Formula  Space group  System  Functional  Remark  Result
hydroxylated (101) face of α-cristobalite SiO2 with 4.9 OH nm⁻² present as single silanols  -  band of the rock of CH3 bonded to N (mixed with the antisymmetric N-C stretch of CH3 bonded to N; the 4th highest in wavenumber of 4 such; one mode per cell) at the reacting site after the step O-H* + SiMe2(NMe2)2 → O-SiMe2(NMe2)* + HNMe2, 1.6 nm² per periodic cell  rev-vdW-DF2  such values missed their lab check in r2SCAN+rVV10; the product may have lower forms  harmonic vibrational frequency 1039 1/cm
β-Si3N4(0001) with 6.0 NH2 and 6.0 NH per nm²  -  band of the scissor of NH2 bonded to two Si (one mode per cell) at the reacting site before the step N-MoCl4* + NH3 → N-MoCl3(NH2)* + HCl (earlier: MoCl5 binds at N-H and loses Cl as HCl; one surface proton had also moved), 1.5 nm² cell  r2SCAN+rVV10  such values missed their lab check in r2SCAN+rVV10  harmonic vibrational frequency 1586 1/cm; harmonic vibrational frequency upon H-to-D isotopic substitution 1155 1/cm
clean Si(001)-(2×1) surface  -  band of the rock of SiH3 bonded to C (the higher in wavenumber of 2 such; 2 modes per cell) at the reacting site after the step SiH4(g) → SiH3* + H* (at the two atoms of one dimer (bare Si and bare C)), 2.4 nm² per periodic cell  r2SCAN+rVV10  the structure has an imaginary mode, so may not be a minimum; the product may have lower forms  intensity-weighted harmonic frequency ΣI_iω_i/ΣI_i 703 1/cm; harmonic vibrational frequency upon H-to-D isotopic substitution 622 1/cm
baddeleyite-type hafnium oxide  -  carbon–silicon complex (C(O)–Si(Hf)), charge +3, at a 3-fold site of O, C1 symmetry, local vibrational mode: the 2nd highest of 2, mainly a stretch of O-C  HSE06 at r2SCAN's lattice  its lab check passed, but had no case like this  harmonic frequency 1120 1/cm
clean Ru(0001) surface  -  band of the antisymmetric deformation of CH3 bonded to three Ru (the higher in wavenumber of 2 such; one mode per cell) at the reacting site before the step Me* + H* → CH4 (earlier: CH4 dissociates at a bond to H), 1.0 nm² per periodic cell  rev-vdW-DF2  such values missed their lab check in r2SCAN+rVV10  harmonic vibrational frequency 1306 1/cm
AlN(10-10), with one NH2 on each top Al and one H on each top N  -  band of the antisymmetric C-H stretch of CH3 bonded to N (mixed with the C-H stretch of CH3 bonded to N; the lower in wavenumber of 2 such; 5 modes per cell) at the reacting site after the step N-H* + Hf(NMe2)4 → N-Hf(NMe2)3* + HNMe2, 0.9 nm² cell  r2SCAN+rVV10  noisy force constants; the product may have lower forms  intensity-weighted harmonic frequency ΣI_iω_i/ΣI_i 2929 1/cm; 0→1 transition wavenumber (Morse oscillator estimate) 2797 1/cm; harmonic vibrational frequency upon H-to-D isotopic substitution 2166 1/cm
alpha-Al2O3  R-3c  Cl on O's site next to interstitial H, charge 0, C1 symmetry, local vibrational mode: the 2nd highest of 3, a bend or wag of H across its bonds to Al and Al  HSE06 at r2SCAN's lattice  -  harmonic wavenumber for a supercell of 80 lattice sites with single-k-point sampling 1317 1/cm
4H-SiC  P63mc  B on Si's site next to interstitial F, 4H polytype, charge 0, Cs symmetry, local vibrational mode: the highest of 4  DFT-r2SCAN  the structure may be metastable in r2SCAN; may lie within the host's longitudinal optical band  harmonic frequency 968 1/cm; harmonic LVM frequency for ¹⁰B instead of ¹¹B at the defect B site 971 1/cm
wurtzite gallium nitride  P63mc  phosphorus substitutional on gallium (P(Ga)), charge +2, C3v symmetry, local vibrational mode: the 2nd highest of 5, mainly a stretch of N-P, degenerate  HSE06 at r2SCAN's lattice  -  harmonic frequency 812 1/cm
H/Si0.5Ge0.5(100)-(2×1) with two H per dimer (one on each atom)  -  band of the Si-Si stretch of Si bonded to three C and Si (mixed with the motion of the slab's own bonds; one mode per cell) at the reacting site after the step Si-H* + SiMe3(NMe2) → Si-SiMe3* + HNMe2, 1.2 nm² per periodic cell  rev-vdW-DF2  one random arrangement of the alloy; the product may have lower forms  harmonic vibrational frequency 430 1/cm